First-principles data

DFT-r2SCAN predicts that the Ca₄Sb₂N(1 0 0) surface (I4/mmm) (11.8 Å thin film) has a mean nearest-neighbour distance of 2.647 angstrom, a film thickness (nucleus to nucleus) of 9.595 angstrom and a separation of the closest pair of atoms of 2.343 angstrom.
DFT-PBEsol gives the (100) surface of BeOsSi (I4mm) (8.9 Å film) a computed band-gap energy of 0.00 eV.
DFT-PBEsol gives the (11-20) surface of V4AuC2S (P-6m2) (6.0 Å film) a mean density of states in a window of roughly ±0.2 eV centred on EF of 0.950 states/eV per atom.
rVV10 predicts that Ta substituting for Sn (site 4 of 4) in Sn4S6SeTe (P3m1) (1 in 16) has a ΔE_sub of -1.65 eV.